First-principles data

At the r²SCAN+rVV10 level, CO adsorbed on hydroxylated wurtzite ZnO(0001) with 5.6 bridging OH per nm² (coverage 0.92 per nm², intact) (remark: not checked against measurements; the slab has an unscreened polarization field; a bond of the surface opens) shows an adsorption energy, defined as E(adsorbate/surface) − E(surface) − E(free adsorbate) of -0.89 eV. At the optB88-vdW//rev-vdW-DF2 level, *Al(CH₃)Cl → *Al(CH₃) + *Cl over Rh(211) (remark: the same calculation in rev-vdW-DF2 missed its lab check) shows a barrier height from the adsorbed reactant to the transition state of 0.15 eV.